First-principles data

Crystal; Symmetry; System; Functional; Remark; Result
gas-phase dissociative ionization e⁻ + AlF3(thf) → AlF2(thf)⁺ + F + 2 e⁻; -; thf: tetrahydrofuran; ωB97M-V//ωB97X-D3(BJ); not checked against measurements; 0 K thermochemical threshold energy 12.84 eV
methylated amorphous SiO2 with 2.8 × 10¹⁴ Si-CH3/cm² and 1.4 × 10¹⁴ OH/cm² (SiOCH model); -; hexafluoroacetylacetone (enol) adsorbed, 1.45 nm² supercell; r2SCAN+rVV10; "one patch of a glass that a learned potential made; the slab may have a lower form"; "change in the cell's dipole moment on adsorption (positive if its positive end points outward) 0.00 e Å; shift in the adsorption energy due to zero-point vibrations 0.04 eV; harmonic entropy change of adsorption, ΔS_ads(250 °C, 1 bar) -195 J/(mol K)"
Si0.5Ge0.5(100)-(2×1), with one Cl on each dimer atom versus amorphous SiO2 with 4.1 OH per nm²; -; initial uptake of SiHCl3 with no inhibitor, precursor at 10 Pa; transition-state theory on ωB97M-V//r2SCAN+rVV10 (no better than guessing on published processes); "r2SCAN+rVV10 missed its lab check on sticking probabilities; first steps on ideal surfaces, not a film's selectivity; one patch of a glass that a learned potential made; the limits are for a further step that takes 1 s or no time; the slab has a lower form; this approach missed its lab check on selectivity; uptake on Cl-terminated SiGe may be too low"; "common logarithm of the uptake rate on Cl-terminated SiGe normalized to that on SiO2 (lower limit, 400 °C) -18.8; common logarithm of the uptake rate on Cl-terminated SiGe normalized to that on SiO2 (lower limit, 500 °C) -17.9; common logarithm of the uptake rate on Cl-terminated SiGe normalized to that on SiO2 (lower limit, 600 °C) -17.2; upper limit at 400 °C of the common logarithm of the rate of uptake on SiGe with Cl termination normalised to that on SiO2 -9.5; upper limit at 500 °C of the common logarithm of the rate of uptake on SiGe with Cl termination normalised to that on SiO2 -8.1; upper limit at 600 °C of the common logarithm of the rate of uptake on SiGe with Cl termination normalised to that on SiO2 -7.0"
Ti3SiC2; P63/mmc; Ru migration by the interstitial mechanism; r2SCAN; not checked against measurements; "barrier to migration parallel to the (001) plane 1.01 eV; upper bound on the migration barrier for three-dimensional diffusion 8.60 eV; formation energy of the highest transition state for Ru migration, referenced to bulk Ru 1.52 eV"